DFT results

1. KTO (KTaO₃) (Pm3̄m, #221), cubic perovskite, uniaxial tension along [111], lateral stresses relaxed: DFT-PBEsol (remark: past the first instability in r2SCAN) σ_true at 30% tensile strain 60.2 GPa, σ_true at 32.5% tensile strain 63.3 GPa, σ_true at 35% tensile strain 66.0 GPa, σ_true at 37.5% tensile strain 68.3 GPa, σ_true at 40% tensile strain 70.0 GPa, σ_true at 42.5% tensile strain 71.3 GPa
2. Nb (Im-3m), in tension along [111], other stresses relaxed: DFT-r2SCAN (remark: past the first instability in r2SCAN) σ_true at 30% tensile strain 26.3 GPa, σ_true at 32.5% tensile strain 27.5 GPa, σ_true at 35% tensile strain 28.2 GPa, σ_true at 36.4% tensile strain 28.3 GPa, σ_true at 37.5% tensile strain 28.3 GPa, σ_true at 40% tensile strain 27.2 GPa
3. ruthenium metal (Ru) (P6₃/mmc, #194), ordered Al-for-Ru substitution (1 per 16 Ru sites), electrically neutral P6̄m2 cell of Ru₁₅Al, tensile test along [0001], fully relaxed apart from the imposed strain: DFT-r2SCAN (remark: run without spin, though a magnetic state lies lower at the highest stress) σ_true at 15% tensile strain 33.4 GPa, σ_true at 17.5% tensile strain 31.7 GPa
4. LiF (Fm-3m), in tension along [110], other stresses relaxed: DFT-r2SCAN (remark: past the first instability in r2SCAN) σ_true at 30% tensile strain 14.8 GPa, σ_true at 32.5% tensile strain 14.6 GPa, σ_true at 35% tensile strain 14.4 GPa
5. zirconium monocarbide (ZrC) (Fm3̄m, #225), under uniaxial tension along [111], all other stress components relaxed: DFT-r2SCAN σ_true at 15% tensile strain 53.5 GPa
6. silicon dioxide (SiO₂) (P4₁2₁2, #92), α-cristobalite structure, tension along [110] under uniaxial stress: DFT-r2SCAN (remark: past the first instability in r2SCAN) σ_true at 7.5% tensile strain 4.61 GPa, σ_true at 10% tensile strain 6.21 GPa, σ_true at 12.5% tensile strain 7.92 GPa, σ_true at 13.1% tensile strain 8.20 GPa, σ_true at 13.8% tensile strain 8.54 GPa, σ_true at 14.4% tensile strain 9.16 GPa
7. cobalt aluminide (CoAl) (Pm3̄m, #221), uniaxial strain ⊥ (100), zero transverse strain: DFT-PBEsol (remark: past the first instability in r2SCAN) σ_true at 48% tensile strain 39.3 GPa, σ_true at 51% tensile strain 39.8 GPa, σ_true at 54% tensile strain 40.0 GPa, σ_true at 57% tensile strain 40.1 GPa, σ_true at 60% tensile strain 39.9 GPa, σ_true at 63% tensile strain 39.6 GPa
8. titanium aluminide (TiAl) (P4/mmm, #123), L1_0 structure, deformed only along the normal to (001), lattice in the plane held: DFT-r2SCAN (remark: run without spin, though a magnetic state lies lower at the highest stress; past the first instability in r2SCAN) σ_true at 42% tensile strain 28.3 GPa
9. cadmium selenide (CdSe) (F4̄3m, #216), under uniaxial tension along [100], all other stress components relaxed: DFT-r2SCAN (remark: past the first instability in r2SCAN) σ_true at 42.5% tensile strain 18.3 GPa, σ_true at 45% tensile strain 18.7 GPa, σ_true at 47.5% tensile strain 18.9 GPa, σ_true at 50% tensile strain 18.7 GPa, σ_true at 52.5% tensile strain 17.6 GPa
10. platinum dialuminide (PtAl₂) (Fm3̄m, #225), C1 (fluorite) structure, hydrostatic pressure held at 4 GPa, pulled along [111] with the remaining stresses relaxed to that hydrostatic state, stress and strain zeroed after pressurization: DFT-PBEsol (remark: past the first instability in r2SCAN) σ_true at 30% tensile strain 19.9 GPa, σ_true at 32.5% tensile strain 20.4 GPa, σ_true at 35% tensile strain 19.8 GPa
11. NbSi2 (P6222), C40 structure, in tension along [10-10], other stresses relaxed: RPBE σ_true at 15% tensile strain 23.5 GPa, σ_true at 17.5% tensile strain 23.2 GPa, σ_true at 20% tensile strain 21.1 GPa
12. BAs (F-43m), in uniaxial strain normal to (100), lateral lattice held: DFT-PBEsol σ_true at 36% tensile strain 48.8 GPa, σ_true at 39% tensile strain 47.3 GPa